crystal  symmetry  case  measured  method  remark  result
Gd2VO5  P21/c  -  -  r²SCAN+U  -  calculated band gap 1.22 eV
tetragonal Au2UTe6  P4/nmm, No. 129  -  -  r²SCAN+rVV10  -  volume 28.1 Å³ per atom
orthorhombic SnWO4  Pnna, No. 52  -  band gap 1.7 eV (α, orthorhombic); SnWO4 (β, P213): band gap 2.7 eV (approximate)  r²SCANh  -  calculated least direct gap 2.21 eV; calculated band gap with spin-orbit coupling 2.10 eV; density 7.40 g/cm³; energy above competing phases 7 meV/atom
rhombohedral ScZrTa3Os5  R3m, No. 160  -  -  DFT (r2SCAN)  -  formation energy -0.47 eV per atom
Na4PbO4  Cmcm  -  -  DFT (r2SCAN)  -  bulk modulus 56 GPa
orthorhombic ZrMnFe  Cmcm, No. 63  -  -  DFT (r2SCAN)  -  shear modulus 65 GPa; Young's modulus 162 GPa
cubic CdTe  Im-3, No. 204  -  -  r²SCAN+rVV10  -  magnetic moment 0.00 μB per atom
orthorhombic NaTaWN4  Pmn21, No. 31  -  -  DFT (r2SCAN)  -  density 7.20 g/cm³; energy above competing phases 45 meV/atom; cohesive energy 5.96 eV/atom
orthorhombic RbAlSiTe4  I222, No. 23  -  -  hybrid DFT (HSE06)  -  calculated least direct gap 1.88 eV
trigonal Al4Nb3O13F  P3, No. 143  -  -  DFT (r2SCAN)  -  volume 10.2 Å³ per atom
cubic BiGaO3  Pm-3m, No. 221  -  -  DFT (r2SCAN)  -  shear modulus 103 GPa; Young's modulus 264 GPa
Zr2Sb2O7  C2/c  -  -  DFT (r2SCAN)  -  calculated band gap 2.29 eV
trigonal NiHfTe4  P-3m1, No. 164  -  -  r²SCAN+rVV10  -  density 7.81 g/cm³; energy above competing phases 8 meV/atom; cohesive energy 4.21 eV/atom; states at Fermi level 0.37 per eV per atom
cubic Ti2VGa(331) slab  Fm-3m, No. 225  -  -  DFT (r2SCAN)  -  surface energy 1.99 J/m²
rhombohedral Sc8CrCo15  R-3m, No. 166  nonmagnetic calculation  -  DFT (r2SCAN)  -  shear modulus 66 GPa; Young's modulus 176 GPa
tetragonal Ba2Zn3Se5  I-4m2, No. 119  -  -  DFT (r2SCAN)  -  volume 26.0 Å³ per atom
rhombohedral Sr3Ni2O6  R-3c, No. 167  -  -  DFT (r2SCAN)  -  density 5.67 g/cm³; energy above competing phases 1 meV/atom; cohesive energy 5.09 eV/atom
ZrCrSi  P-62m  -  -  DFT (r2SCAN)  -  density 5.87 g/cm³; energy above competing phases 47 meV/atom; cohesive energy 5.23 eV/atom; states at Fermi level 0.37 per eV per atom
triclinic K2NiC25N(PF6)F4  P1, No. 1  -  -  r²SCAN+rVV10  -  formation energy -0.92 eV per atom
orthorhombic Pb2F3  Pmmn, No. 59  -  -  r²SCAN+rVV10  -  magnetic moment 0.00 μB per atom
orthorhombic SrCaSi  Pnma, No. 62  -  -  DFT (r2SCAN)  -  magnetic moment 0.00 μB per atom
monoclinic PdS2O7  P21/c, No. 14  -  -  vdW-DF-cx  -  volume 15.5 Å³ per atom
cubic MgNiH3  Pm-3m, No. 221  -  -  DFT (r2SCAN)  -  formation energy -0.19 eV per atom
rhombohedral ZnFe4GaO8  R3m, No. 160  -  -  r²SCAN+U  -  bulk modulus 188 GPa
monoclinic YCrNbO6  Pc, No. 7  -  -  r²SCAN+U  -  formation energy -3.02 eV per atom
rhombohedral TlBiTe2  R-3m, No. 166  -  -  DFT (r2SCAN)  -  magnetic moment 0.00 μB per atom
orthorhombic NaCuHfS3(011) slab  Cmcm, No. 63  -  -  DFT (r2SCAN)  -  surface energy 0.46 J/m²
monoclinic NbVTe2  P2/c, No. 13  -  -  r²SCAN+rVV10  the magnetic order is undecided  magnetic moment 0.00 μB per atom
tetragonal Na4CdOF4  I4/mmm, No. 139  -  -  derived from G0W0 from HSE06  -  widening of HSE06's gap by G0W0 0.83 eV
monoclinic AlHTe  C2, No. 5  -  -  r²SCAN+rVV10  -  magnetic moment 0.00 μB per atom
rhombohedral La2Fe5Ir12  R-3m, No. 166  -  -  DFT (r2SCAN)  -  density 15.83 g/cm³; energy above competing phases 92 meV/atom; cohesive energy 6.39 eV/atom; states at Fermi level 0.84 per eV per atom
Bi2CrS4  C2/m  -  -  r²SCAN+rVV10  -  density 6.63 g/cm³; energy above competing phases 44 meV/atom; cohesive energy 3.63 eV/atom; states at Fermi level 0.08 per eV per atom